| compound | space group | system | method | result |
|---|---|---|---|---|
| monoclinic CaHfPd$_4$P$_4$ | C2/m | - | PBEsol | electronic density of states near the Fermi level (within about 0.2 eV) 0.298 states/eV per atom |
| trigonal ScInAlN$_3$ | P3m1 | biaxial ε$_∥$ = +0.5%, (0001) plane | PBEsol | out-of-plane strain ε$_⊥$ for the (0001) orientation -0.227 % |